DFT results

r²SCAN gives a-La2O3-HfO2-Al2O3-TiO2 (molar ratio 21.8:39.4:19:19.7) (remark: a learned potential made the glass) a static dielectric constant ε0 of 17.8.
r²SCAN gives a-ZnO-SnO2-In2O3-SiO2 (molar ratio 58:31.1:3.6:7.3) (remark: a learned potential made the glass) a static dielectric constant ε0 of 13.9.
r²SCAN gives a-B2O3-SiO2-Na2O (molar ratio 41.2:47.3:11.5) (remark: a learned potential made the glass) a static dielectric constant ε0 of 4.47.
r²SCAN gives a-HfO2-ZnO-Ta2O5 (molar ratio 42.5:42.5:14.9) (remark: a learned potential made the glass) a static dielectric constant ε0 of 18.7.
r²SCAN predicts that a-B2O3-Al2O3 (molar ratio 54:46) (remark: a learned potential made the glass) has a static dielectric constant ε0 of 5.59.
r²SCAN predicts that a-Al2O3-TiO2-HfO2-Y2O3 (molar ratio 21.4:39:31.2:8.4) (remark: a learned potential made the glass) has a static dielectric constant ε0 of 16.9.
r²SCAN predicts that a-C24Si76 (2.550 g/cm3) (remark: a learned potential made the glass) has a static dielectric constant ε0 of 15.8.
r²SCAN gives a-Ba0.36Zr0.33Hf0.31ON0.43 (remark: a learned potential made the glass) a static dielectric constant ε0 of 18.4.
r²SCAN gives a-Se66Ge23Sb11 (remark: a learned potential made the glass) a static dielectric constant ε0 of 11.1.
r²SCAN predicts that a-CaO-Al2O3-SiO2 (molar ratio 49.4:23.5:27.2) (remark: a learned potential made the glass) has a static dielectric constant ε0 of 9.45.
r²SCAN gives amorphous Zn72Mg28 oxide (remark: a learned potential made the glass) a static dielectric constant ε0 of 10.3.
r²SCAN predicts that a-ZnO-SnO2-WO3 (molar ratio 57:25:18) (remark: a learned potential made the glass) has a static dielectric constant ε0 of 13.1.
r²SCAN gives a-SiO2-BaO-MgO (molar ratio 54:39:7) (remark: a learned potential made the glass) a static dielectric constant ε0 of 10.1.
r²SCAN gives a-Se76S14Si10 (remark: a learned potential made the glass) a static dielectric constant ε0 of 6.70.
r²SCAN predicts that a-Al2O3-BaO (molar ratio 33.3:66.7) (remark: a learned potential made the glass) has a static dielectric constant ε0 of 12.1.
r²SCAN predicts that a-HfO2-SiO2-La2O3 (molar ratio 57.6:37.7:4.7) (remark: a learned potential made the glass) has a static dielectric constant ε0 of 12.3.